Computed values

* Ag2TaNbO6 [R3], -1% biaxial strain in the (0001) plane: PET-OMat-S+D3(BJ) (machine-learned potential) strain energy 1.825 meV atom⁻¹, avg. in-plane stress (+ = tension) -2.395 GPa
* ReMo₃Te₈ [Pmm2]: rev-vdW-DF2 density of states N(E) averaged over approximately E_F ± 0.4 eV 0.239 states/eV per atom
* MnFePdNi5 [P4/mmm], -0.75% biaxial strain in the (001) plane: GGA-PBEsol ε_⊥ (normal to the (001) plane) 0.869 %
* ordered In₀.₅Ga₀.₅Se, sheet: LDA (remark: doubtful) CBM depth below vacuum 4.60 eV
* InScO₃ [R3c]: GGA-PBEsol (remark: without LO-TO splitting) highest Γ-point phonon frequency 624 cm-1
* Al₃In₃Au₂Co₂ [Pm], (001)-plane biaxial strain: +2.4%, cell clamped out of plane: GGA-PBE average nearest-neighbor distance ⟨d_NN⟩ 2.588 Å, shortest Al–neighbor distance in the first coordination shell 2.406 Å, maximum first-shell bond length around aluminum 3.037 Å
* AlLiAs₂O₇ [C2]: GW (G₀W₀@PBE) theoretical E_gap 5.70 eV
* Fe₅GdGe₇ [Imm2]: PBE+U unit-cell edge length a 5.091 Å, length of lattice vector b 9.116 Å, cell parameter along the c axis 8.265 Å